Simulation summary

- La₄SbTe₇ (P-4m2): r²SCAN+rVV10 wavelength at the reflectance minimum 650 nm, minimum reflectance of the dip 25 %
- La₃Ru₄Ge₄ (I-43m): r2SCAN wavelength at the reflectance minimum 480 nm, minimum reflectance of the dip 47 %
- Y₂Pd₂In (Cmmm): r2SCAN wavelength at the reflectance minimum 510 nm, minimum reflectance of the dip 41 %
- Y₄GaSnN (Cmcm): r2SCAN wavelength at the reflectance minimum 410 nm, minimum reflectance of the dip 34 %